Calculated properties

Compound; Symmetry; Functional; Remark; Result
Sr5Br8Cl2; P4/n; r²SCAN+rVV10; -; "number of 4p electrons per bromine atom in filled states 5.8; occupied Br 4p band centre relative to the VBM -1.23 eV; number of 3p electrons per chlorine atom in filled states 5.8; occupied Cl 3p band centre relative to the VBM -2.10 eV"
La2C3; I-43d; r²SCAN; -; N(EF) 0.46 per eV per atom
trigonal ordered Hf0.25Ti0.75Mn2; P3m1, no. 156; r²SCAN; -; N(EF) 0.54 per eV per atom
cubic SrPd4In; F-43m, no. 216; r²SCAN; -; "real part ε1 of the complex permittivity for 633 nm light -8.2; Im(ε) at 633 nm 21"
tetragonal Sc2NiPd; P4/mmm, no. 123; r²SCAN; metallic, and in good metals electrons carry most of the heat; "K/μ 2.69; vl 5.31 km s⁻¹; shear-wave speed cs 2.65 km s⁻¹; average sound velocity 2.97 km s⁻¹; Debye temperature θD 346 K; κ_min 0.90 W/m·K"
monoclinic Cs2Mg2Te3; C2/m, no. 12; r²SCAN with spin–orbit coupling; -; "hole-band spin splitting 0.00 meV; valence-band spin-splitting constant 0.00 eV Å; CB spin splitting 0.00 meV; conduction-band spin-splitting constant α 0.00 eV Å"
tetragonal YOsRhSi2; I-4m2, no. 119; r²SCAN; -; average volume per atom 16.5 A^3/atom
TiTaPd2; P4/mmm; r²SCAN; -; net spin moment 0.00 μB per atom
monoclinic Na3RhF7; Cm, no. 8; r²SCAN; -; electron effective mass at 15° from the normal to the bc plane 23 m_e
monoclinic La2Sc3Rh2; C2/m, no. 12; r²SCAN; -; "La-site Vzz -12.2 ×10²¹ V/m²; EFG asymmetry parameter η at the La site 0.25; La NQCC (absolute value) 60.8 MHz; position of the highest-frequency peak in the lanthanum NQR spectrum 12.9 MHz; Rh-site Vzz 6.76 ×10²¹ V/m²; EFG asymmetry parameter η at the Rh site 0.57"
cubic YAgZnIn; F-43m, no. 216; r²SCAN; -; "imaginary dielectric function ε2 (interband only) at 3 eV 13; imaginary dielectric function ε2 (interband only) at 5 eV 6.0"
monoclinic K2LiBiCl6; P2_1/c, no. 14; r²SCAN+rVV10; -; occupied Cl 3p band centre relative to the VBM -1.54 eV
monoclinic Sr2Pd6GeBi; C2/m, no. 12; r²SCAN; -; average volume per atom 22.3 A^3/atom
CaAg2O4; I41/a; HSE; -; calculated bandgap energy 2.48 eV
C10H13N5O4; P21; r²SCAN+rVV10; -; "nearest-neighbour bond length d(H–O) 0.98 Å; nearest-neighbour bond length d(H–N) 1.02 Å; nearest-neighbour bond length d(C–H) 1.08 Å; nearest-neighbour bond length d(C–N) 1.31 Å; nearest-neighbour bond length d(C–O) 1.40 Å"
monoclinic IrGeAs; P2_1/c, no. 14; r²SCAN; -; "As NQCC (absolute value) 126 MHz; position of the highest-frequency peak in the arsenic NQR spectrum 65.0 MHz"
monoclinic ordered W0.5Mo0.5Si2; C2/m, no. 12; r²SCAN; -; "real part ε1 of the complex permittivity for 633 nm light 23; Im(ε) at 633 nm 7.2"
C9H9F3N2O3S; P21; r²SCAN+rVV10; -; "number of 2p electrons per carbon atom in filled states 2.4; occupied C 2p band centre relative to the VBM -5.74 eV; number of 1s electrons per hydrogen atom in filled states 0.6; occupied H 1s band centre relative to the VBM -5.83 eV; number of 2p electrons per oxygen atom in filled states 4.7; occupied O 2p band centre relative to the VBM -3.26 eV"
tetragonal MnGe4Se5; I4, no. 79; r²SCAN; -; mass density 5.45 g/cm³
monoclinic C12H18MoN4O4; Cc, no. 9; r²SCAN+rVV10; -; enthalpy of formation -0.31 eV/atom
monoclinic Pd5Si3; C2/c, no. 15; r²SCAN; -; bulk resistivity times mean free path along the axis where the product is largest 28.0 ×10⁻¹⁶ Ω m²
hexagonal BaAuP; P6_3/mmc, no. 194; r²SCAN+rVV10; -; "Ba 5d projected DOS at the Fermi level (states/eV per Ba atom) 0.12; Au 5d projected DOS at the Fermi level (states/eV per Au atom) 0.017; P 3p projected DOS at the Fermi level (states/eV per P atom) 0.051"
HfTiC; Pmmn; r²SCAN; -; "number of 5d electrons per hafnium atom in filled states 3.0; EF-referenced center of mass of the occupied Hf 5d partial DOS -2.03 eV; number of 3d electrons per titanium atom in filled states 2.8; EF-referenced center of mass of the occupied Ti 3d partial DOS -2.35 eV; number of 2p electrons per carbon atom in filled states 3.4; EF-referenced center of mass of the occupied C 2p partial DOS -3.49 eV"
trigonal K3H2I; P-3m1, no. 164; r²SCAN+rVV10; -; "distance to the convex hull 55 meV per atom; cohesive energy (E_coh) 2.20 eV/atom; mass density 2.33 g/cm³; formation energy with SOC -0.711 eV/atom"